First-principles data

At the HSE12s level, Mg2Zr3In3 (C222, orthorhombic) (remark: doubtful: the cell and its end members may not have kept one structure) shows an energy of mixing ΔE_mix (reference states: MgZr3 and MgIn3, both in space group I4/mmm) of -130.9 meV atom⁻¹.